First-principles data

r²SCAN+rVV10 with spin–orbit coupling predicts that the Re_Zr substitutional defect in freestanding single-layer β-ZrNCl (remark: depends on the cell's size; such values missed their lab check) has a (-/2-) charge transition level above the VBM of 3.42 eV, a (-/2-) charge transition level below the CBM of -1.22 eV and an ε(-1/-2) vs. vacuum of -3.53 eV. HSE06 gives an interstitial ruthenium atom in cubic In2O3 (remark: a lower state may be missing; less sure for a partly filled d or f shell; the host's gap may be too narrow; this method missed its lab check) a (4+/3+) charge transition level above the VBM of 0.80 eV, a (4+/3+) charge transition level below the CBM of 1.80 eV, a (3+/2+) charge transition level above the VBM of 1.55 eV and a (3+/2+) charge transition level below the CBM of 1.05 eV. r²SCAN with HSE06 band edges gives arsenic replacing barium in tetragonal perovskite TiBaO3 (remark: the perfect host is probably unstable at 0 K; the host's gap is unsure) a (2+/+) charge transition level above the VBM of 0.62 eV and a (2+/+) charge transition level below the CBM of 2.69 eV. DD-RSH-CAM predicts that hafnium replacing zirconium in polar orthorhombic ZrO2 (remark: spin-orbit coupling matters here, and is left out; less sure for a partly filled d or f shell; the carriers may be the host's own; a charge may not be stable) has a (2+/0) charge transition level above the VBM of 1.42 eV and a (2+/0) charge transition level below the CBM of 5.05 eV. r2SCAN predicts that a native nitrogen interstitial in AlN (in its lowest form at each charge) (remark: not checked against measurements) has an acceptor ionization energy (0/-) of 2.13 eV, a pressure coefficient of ε(0/-1) − EV of -5 meV/GPa and a d(EC − ET)/dp, 0/-1 level of 47 meV/GPa. r²SCAN with HSE06 band edges + a polaron self-interaction correction predicts that silver replacing indium in monoclinic Al7InN8 (Cm) (an ordered alloy) (remark: less sure for a partly filled d or f shell; the host's gap may be too narrow) has a (-/2-) charge transition level above the VBM of 2.81 eV and a (-/2-) charge transition level below the CBM of 1.72 eV. DD-r²SCAN predicts that technetium replacing silicon in 4H-SiC (P63mc) (on the hexagonal site of Si, net spin 1 μB at charge 0 and 0 μB at charge -1) has an acceptor ionization energy (0/-) of 2.60 eV and a (0/-) charge transition level below the CBM of 0.90 eV. r²SCAN with HSE06 band edges gives As on Mg's site in MgAl2O4 spinel (Fd-3m) (remark: an unsure finite-size correction; the host's gap may be too narrow) a (3+/+) charge transition level above the VBM of 2.80 eV and a (3+/+) charge transition level below the CBM of 4.38 eV. r²SCAN+rVV10 with spin–orbit coupling gives Br_Se defect in a free-standing 1T-PtSe2 monolayer (remark: such values missed their lab check) a (+/0) charge transition level above the VBM of 0.56 eV, a donor ionization energy (+/0) of 0.84 eV, an ε(+1/0) vs. vacuum of -5.19 eV, an acceptor ionization energy (0/-) of 1.46 eV, a (0/-) charge transition level below the CBM of -0.06 eV and an ε(0/-1) vs. vacuum of -4.29 eV. HSE06 predicts that an interstitial tantalum atom in monoclinic HfO2 (net spin 1 μB at charge 0 and 0 μB at charge -1) has an acceptor ionization energy (0/-) of 5.03 eV and a (0/-) charge transition level below the CBM of 0.69 eV. r²SCAN+rVV10 gives vacancy–substitutional complex V_Se–Hf_W in a freestanding 2H-WSe2 sheet (remark: such values missed their lab check) a (-/2-) charge transition level above the VBM of 1.44 eV, a (-/2-) charge transition level below the CBM of 0.26 eV and an ε(-1/-2) vs. vacuum of -3.90 eV. dielectric-dependent range-separated hybrid r²SCAN predicts that C_Sn defect in a free-standing 1T-SnS2 monolayer (remark: one charge is never the lowest in HSE06 (negative U); such values missed their lab check) has a (2+/+) charge transition level above the VBM of 1.52 eV, a (2+/+) charge transition level below the CBM of 2.06 eV, an ε(+2/+1) vs. vacuum of -6.50 eV, a (+/0) charge transition level above the VBM of 1.04 eV, a donor ionization energy (+/0) of 2.55 eV and an ε(+1/0) vs. vacuum of -6.99 eV. r²SCAN with HSE06 band edges gives an interstitial silver atom in B-Ta2O5 (remark: a lower state may be missing; less sure for a partly filled d or f shell; the host's gap is unsure) a (3+/2+) charge transition level above the VBM of 1.15 eV, a (3+/2+) charge transition level below the CBM of 3.59 eV, a (2+/+) charge transition level above the VBM of 1.40 eV and a (2+/+) charge transition level below the CBM of 3.35 eV. r2SCAN predicts that amorphous BN (sp²-bonded) containing one interstitial Cu atom (mean over cells' lowest sites) (remark: not checked against measurements; the glass is a bond-switching model; the guest binds to a flaw of the glass in some cells; a charge between them is left out, as it didn't stay on the guest) has a (+/-) charge transition level above the VBM of 1.70 eV. HSE06 + a hydrogenic model with r²SCAN's band mass gives magnesium replacing indium in InP (remark: not checked against measurements) an acceptor ionization energy (0/-) of 0.04 eV and a (0/-) charge transition level below the CBM of 1.37 eV. Measurements on InP (F-43m) find a defect level above the valence band of 41 meV, or 0.041 eV (for Mg, shallow acceptor, cation site) and a defect level above the valence band of 0.041 eV (for Mg, acceptor). HSE06 gives P on O's site in beta-Ga2O3 (C2/m) (on the 4i site with 3 Ga neighbours at a mean 1.87 Å) (remark: the host's gap may be too narrow; not checked against measurements) a (+/-) charge transition level above the VBM of 3.72 eV and a (+/-) charge transition level below the CBM of 0.50 eV. HSE06 predicts that Mn on Si's site in Si2N2O (Cmc21) (in its lowest form at each charge) (remark: not checked against measurements) has a (-/2-) charge transition level above the VBM of 3.78 eV, a pressure coefficient of ε(-1/-2) − EV of 39 meV/GPa and a d(EC − ET)/dp, -1/-2 level of 19 meV/GPa. rev-vdW-DF2 gives Rh_Pd in a penta-PdSe2 single layer without substrate (remark: such values missed their lab check) an acceptor ionization energy (0/-) of 0.83 eV, a (0/-) charge transition level below the CBM of 0.56 eV and an ε(0/-1) vs. vacuum of -4.77 eV. HSE06 (relaxed in HSE06) predicts that O interstitial in amorphous In-Ga-Zn-O (In:Ga:Zn = 1:1:4) (at a site where it rests at charge 0 as a peroxide ion, with O bonded to Zn at 1.94 Å, Zn at 1.94 Å, In at 2.54 Å, and O bonded to In at 2.12 Å, Zn at 2.21 Å) (remark: a learned potential made the glass; not checked against measurements, and a related check on crystals missed; one site in one model) has a (0/2-) charge transition level above the VBM of 1.36 eV. DD-RSH-CAM gives fluorine replacing oxygen in rutile TiO2 (P42/mnm) (remark: this method missed its lab check) a (+/0) charge transition level above the VBM of 3.44 eV and a donor ionization energy (+/0) of 0.64 eV. DD-RSH-CAM predicts that cobalt replacing boron in c-BP (remark: less sure for a partly filled d or f shell; this method missed its lab check) has a (+/0) charge transition level above the VBM of 0.46 eV, a donor ionization energy (+/0) of 1.49 eV, an acceptor ionization energy (0/-) of 0.92 eV and a (0/-) charge transition level below the CBM of 1.04 eV. r²SCAN+rVV10 with HSE06 band edges + a hydrogenic model with r²SCAN's band mass predicts that I on Te's site in alpha-GeTe (R3m) (remark: spin-orbit coupling matters here, and is left out; this method missed its lab check) has a (+/0) charge transition level above the VBM of 0.72 eV and a donor ionization energy (+/0) of 0.00 eV. HSE06 gives OH-for-N substitution in a suspended h-BN monolayer (remark: one charge is never the lowest in HSE06 (negative U); such values missed their lab check) a (2+/+) charge transition level above the VBM of 0.06 eV, an ε(+2/+1) vs. vacuum of -6.51 eV, a (+/0) charge transition level above the VBM of -0.29 eV and an ε(+1/0) vs. vacuum of -6.86 eV. r²SCAN with HSE06 band edges predicts that an interstitial titanium atom in MgO (remark: a lower state may be missing; less sure for a partly filled d or f shell; an unsure finite-size correction; the host's gap may be too narrow) has a (3+/2+) charge transition level above the VBM of 4.22 eV and a (3+/2+) charge transition level below the CBM of 2.32 eV.